{"compound": "tetragonal Nb4W5", "space_group": "I4/mmm", "method": "r²SCAN", "shear modulus [GPa]": 92, "Young's modulus [GPa]": 247}
{"compound": "AgAsO4", "space_group": "C2/c", "method": "r2SCAN+U", "shear modulus [GPa]": 17, "Young's modulus [GPa]": 44}
{"compound": "rock-salt scandium monoarsenide", "method": "r2SCAN+rVV10", "shear modulus [GPa]": 63, "Young's modulus [GPa]": 154}
{"compound": "monoclinic O3PrV", "space_group": "P2_1/c", "method": "r2SCAN+U", "shear modulus [GPa]": 78, "Young's modulus [GPa]": 206}